First-principles data

Formula  Functional  Remark  Result
bilayer PdCl2  r2SCAN+rVV10  -  work of separation 0.26 J/m²; shear stiffness 24.4 GPa/nm; gap between the layers' outermost nuclei 2.593 Å
Ir(111) on B-ended TiB2(0001) (aluminium diboride structure)  r2SCAN+rVV10  -  work of separation 4.80 J/m²; work of adhesion (at most twice the metal's surface energy) 4.80 J/m²; contact angle 49 degrees; spacing 1.87 Å
KBr (001)/Cu (001) interface  r2SCAN+rVV10  this method failed a lab check: a work of adhesion's change between two substrates  work of separation 0.44 J/m²; work of adhesion (at most twice the metal's surface energy) 0.44 J/m²; contact angle 141 degrees
Y2SiO5 (−111)/Pd (111) interface  r2SCAN+rVV10 with HSE06 band edges  -  electron barrier 3.71 eV
monolayer PtTeS stacked on monolayer WSi2N4  r2SCAN+rVV10 with HSE06 band edges  unreliable, as it has next to no gap; this method failed a lab check: barrier for holes  hole barrier from the lower sheet into the upper 0.698 eV
P63/mmc Nb2GaC(10-10) on F-43m ScPdSb(110)  r2SCAN+rVV10 with HSE06 band edges  this method failed a lab check: a barrier's change between two metals on one substrate  electron barrier 0.54 eV; hole barrier -0.14 eV
R-3c LaAlO3 (10-14) (distorted by relaxation)/Im-3m Mo (110)  r2SCAN+rVV10  this method missed its lab check  electronic permittivity of the film along the normal 4.41
amorphous Zr0.7Y0.3O1.85/GaN interface  r2SCAN meta-GGA  a learned potential made the glass  insulator density 5.162 g/cm³; insulator's optical permittivity 4.233